Simulation summary

W4IrPt3 (Fmm2); LDA; electronic density of states near the Fermi level (within about 0.2 eV): 0.583 states/eV per atom
MoNi₇ (P6̄m2); MS-B86bl; electronic density of states near the Fermi level (within about 0.2 eV): 1.135 states/eV per atom
Zr₃TiC₂Sn₂ (P3m1), uniaxial strain ∥ [112̄0]: +1.2%; r2SCAN+SOC; electronic density of states near the Fermi level (within about 0.2 eV): 0.413 states/eV per atom
YPd₅Al₂ (I4/mmm), at 20 gigapascals; BEEF-vdW; electronic density of states near the Fermi level (within about 0.2 eV): 0.255 states/eV per atom
BaZnSi (P6₃/mmc), (101̄0) in-plane biaxial strain of -1.2%; r2SCAN; electronic density of states near the Fermi level (within about 0.2 eV): 0.218 states/eV per atom; E(ε) − E(0): 2.809 meV/atom; mean in-plane stress σ_∥ (positive = tensile): -1.353 GPa
MgCdHg2Se4 (P4mm), on the lattice of MgCdHg2S4; HSE06; electronic density of states near the Fermi level (within about 0.2 eV): 0.159 states/eV per atom
NbWO4 (Cmmm); PBEsol; electronic density of states near the Fermi level (within about 0.2 eV): 0.473 states/eV per atom
LaPdCuLi (R3m), shear strain of +1.2% between the [112̄0] and [11̄00] directions; vdW-DF2; electronic density of states near the Fermi level (within about 0.2 eV): 0.495 states/eV per atom; ⟨v_F⟩: 4.294 10⁵ m/s
FeB-type TiB; AM05; electronic density of states near the Fermi level (within about 0.2 eV): 0.507 states/eV per atom
Au3Cu (I4/mmm); vdW-DF; electronic density of states near the Fermi level (within about 0.2 eV): 0.290 states/eV per atom; ⟨v_F⟩: 11.70 10⁵ m/s; elastic stiffness coefficient c11: 116.2 GPa; elastic stiffness coefficient c12: 118.2 GPa; elastic stiffness coefficient c13: 106.1 GPa; elastic stiffness coefficient c33: 130.6 GPa
Mn₃Ni₅ (Cmmm); r2SCAN; electronic density of states near the Fermi level (within about 0.2 eV): 0.450 states/eV per atom; degree of spin polarisation around E_F: -28.38 %; highest spin magnetic moment among all atomic sites: 3.634 μB
TaNiGa (P-62m); r2SCAN; electronic density of states near the Fermi level (within about 0.2 eV): 0.420 states/eV per atom
Fe₆SnGe (P4/mmm); LDA (VWN); electronic density of states near the Fermi level (within about 0.2 eV): 1.026 states/eV per atom; degree of spin polarisation around E_F: -57.90 %; highest spin magnetic moment among all atomic sites: 2.278 μB
Rh₈Ag (I4/mmm); HSE06; electronic density of states near the Fermi level (within about 0.2 eV): 0.822 states/eV per atom
Sr₂Pd₄As₃ (I4̄m2); r2SCAN+rVV10; electronic density of states near the Fermi level (within about 0.2 eV): 0.403 states/eV per atom
YSn₂ (Cmcm), +2.4% (001) biaxial strain, out-of-plane dimension fixed; MVS; electronic density of states near the Fermi level (within about 0.2 eV): 0.412 states/eV per atom
Ge₂SnTe₄ (C2/m); MS2; electronic density of states near the Fermi level (within about 0.2 eV): 0.401 states/eV per atom
YPb₂ (I4₁/amd); r2SCAN+SOC; electronic density of states near the Fermi level (within about 0.2 eV): 0.638 states/eV per atom
fluorite-type PtAl2 (Fm-3m), -1% uniaxial strain along [111]; HSE06; electronic density of states near the Fermi level (within about 0.2 eV): 0.322 states/eV per atom; ⟨v_F⟩: 12.18 10⁵ m/s; E(ε) − E(0): 0.817 meV/atom; uniaxial normal stress (compression negative): -0.727 GPa
Ag₃InSe₂ (R32), in the Ag₃AuSe₂ lattice; HSE06; electronic density of states near the Fermi level (within about 0.2 eV): 0.451 states/eV per atom
WSe₂ (P3̄m1), at 8 gigapascals; GFN1-xTB (tight binding); electronic density of states near the Fermi level (within about 0.2 eV): 0.257 states/eV per atom; ⟨v_F⟩: 5.219 10⁵ m/s; H − H(P6̄m2): 69.75 meV/atom
WAu₄ (I4/m), uniaxial strain ∥ [100]: -2%; r2SCAN (remark: doubtful: the average over energy may be far from the value at the Fermi level itself, and can even change the other way); electronic density of states near the Fermi level (within about 0.2 eV): 0.872 states/eV per atom
Mg₅RhZn (P4/mmm); LDA; electronic density of states near the Fermi level (within about 0.2 eV): 0.414 states/eV per atom
TaMoAsP (Imm2), uniaxial strain ∥ [100]: +1.5%; r2SCAN+rVV10; electronic density of states near the Fermi level (within about 0.2 eV): 0.357 states/eV per atom; ⟨v_F⟩: 5.073 10⁵ m/s
FeCo₃Ge (Cmcm); r2SCAN; electronic density of states near the Fermi level (within about 0.2 eV): 0.527 states/eV per atom; degree of spin polarisation around E_F: -37.91 %; highest spin magnetic moment among all atomic sites: 3.049 μB
Ba₂TaO₄ (I4/mmm), uniaxial strain ∥ [001]: -0.8%; r2SCAN+rVV10; electronic density of states near the Fermi level (within about 0.2 eV): 0.284 states/eV per atom; E(ε) − E(0): 0.510 meV/atom; uniaxial normal stress (compression negative): -1.558 GPa
TaPd₂Ni (I4/mmm); SCAN+rVV10; electronic density of states near the Fermi level (within about 0.2 eV): 0.360 states/eV per atom; ⟨v_F⟩: 4.925 10⁵ m/s
InSnAs (I4mm); r2SCAN; electronic density of states near the Fermi level (within about 0.2 eV): 0.462 states/eV per atom; ⟨v_F⟩: 9.716 10⁵ m/s
HfNb2Cu (P4/mmm), on the lattice of HfZr2Cu; MS-PBEl; electronic density of states near the Fermi level (within about 0.2 eV): 1.100 states/eV per atom; ⟨v_F⟩: 3.001 10⁵ m/s
WNb₂S₄Se₂ (P3m1), (0001) in-plane biaxial strain of +4.5%; rev-vdW-DF2; electronic density of states near the Fermi level (within about 0.2 eV): 0.729 states/eV per atom; E(ε) − E(0): 51.76 meV/atom; mean in-plane stress σ_∥ (positive = tensile): 8.575 GPa
RhPdAs (P6̄2m), uniaxial strain ∥ [0001]: +1%; r2SCAN-L; electronic density of states near the Fermi level (within about 0.2 eV): 0.286 states/eV per atom
Mn₃FeCo₂ (P4/mmm); r2SCAN; electronic density of states near the Fermi level (within about 0.2 eV): 1.064 states/eV per atom; degree of spin polarisation around E_F: 24.32 %; highest spin magnetic moment among all atomic sites: 3.127 μB